We ran PBEsol on MgLuIn3Zn3 in P-4m2 and found that its electronic density of states near the Fermi level (within about 0.2 eV) is 0.382 states/eV per atom.

When Cs2SnGeCl6 in P4/mmm (at 8 GPa) is calculated with optB88-vdW, the calculated VBM–CBM gap is 0.00 eV.

When zirconium silicate in Cmmm is calculated with PBEsol, the static εr is 27.9. As measured, ZrSiO4 (tetragonal, I41/amd) has a static permittivity of 12.

When Zn2Ge in Fd-3m is calculated with PBEsol, the V/N is 16.1 Å^3/atom.

When ordered MoS0.25Se1.75 in Cm is calculated with PBE+D3(BJ), the V/N is 19.4 Å^3/atom.

We ran PET-MAD-S 1.6 (machine-learned potential) on Pt2AgZn in Pmmm (+1% equibiaxial strain in (100)) and found that its V/N is 15.5 Å^3/atom.

When a two-dimensional (2D) nanosheet of BiSbS3 (biaxially strained in plane by +1.6%) is calculated with PBEsol, the average nearest-neighbor distance is 2.737 Å, the distance between the outermost atomic planes is 6.417 Å, the shortest Bi–neighbor distance in the first coordination shell is 2.721 Å and the maximum first-shell Bi–neighbour separation r_max is 2.958 Å.

We ran HSEsol on Sc2Ti2O7 in C2/m (+1.5% uniaxial strain parallel to [100]) and found that its calculated VBM–CBM gap is 5.37 eV.

We ran PBE on silver aluminum telluride in I-42d (-0.8% equibiaxial strain in (001)) (remark: doubtful) and found that its ε∞ (isotropic average) is 8.881 and its zero-frequency electronic refractive index (directional average) is 2.980.

When full-Heusler LiIrGa2 (-3% equibiaxial strain in (001)) is calculated with BLYP (remark: doubtful), the E_strain is 4.142 meV/atom.

When CdZn5SeTe5 in P3m1 (biaxially strained by +2.4% in the (11-20) plane, cell otherwise fixed) is calculated with PET-OMAD-S (machine-learned potential), the E_strain is 10.89 meV/atom and the avg. in-plane stress (+ = tension) is 2.457 GPa.

We ran Stillinger-Weber (force field) on Zn4Te2SSe in P1 and found that its bulk modulus B0 is 82 GPa.

We ran PET-OMat-S (machine-learned potential) on NiCuAl in F-43m and found that its E_form is -0.08 eV atom⁻¹.

When PtCu in P-6m2 is calculated with PBE, the E_form is -0.14 eV atom⁻¹.

When PbHgS2 in R3m (at 3 GPa) is calculated with r2SCAN+D3(BJ), the change in cell volume is -4.040 %.

When ordered WSe1.5Te0.5 in P3m1 (at a pressure of 4 GPa) is calculated with PBE0@PBE, the calculated VBM–CBM gap is 1.65 eV.

When rock-salt SrTe in Fm-3m is calculated with PBE (remark: without LO-TO splitting), the highest phonon wavenumber at q = 0 (without LO–TO splitting) is 111 cm^-1.

We ran r2SCAN on ordered CuCl0.5Br0.5 in P3m1 and found that its E_form is -0.48 eV atom⁻¹.

We ran r2SCAN+rVV10 on Pb2SnHf3O9 in P-3m1 and found that its E_form is -2.72 eV atom⁻¹.

We ran PBEsol on pyrochlore-type lanthanum zirconate (-0.5% uniaxial strain parallel to [111]) and found that its me* is 0.97 m_0.

We ran PBE on CoNiSi2 in Pmc21 (at a pressure of 6 GPa) and found that its lattice constant a is 3.068 Å, its b is 5.785 Å, its c lattice constant is 5.221 Å, its ρ is 6.229 g cm⁻³, its average nearest-neighbor distance is 2.260 Å and its shortest Ni–neighbor distance in the first coordination shell is 2.283 Å.

When MoW2NbC4 in Pmm2 (at a pressure of 5 GPa) is calculated with LDA, the V/N is 10.3 Å^3/atom.

When In3AlP2As2 in R3m (-1.5% uniaxial strain parallel to [1-100]) is calculated with PBE, the lattice constant a is 4.171 Å, the c lattice constant is 41.41 Å, the ρ is 4.612 g cm⁻³, the average nearest-neighbor distance is 2.538 Å, the shortest In–neighbor distance in the first coordination shell is 2.567 Å and the maximum first-shell In–neighbour separation r_max is 2.683 Å.

We ran PBE on InP in P63mc (on the lattice of InAs) and found that its average nearest-neighbor distance is 2.676 Å and its mean P-site bond distance (CN = 4) is 2.680 Å.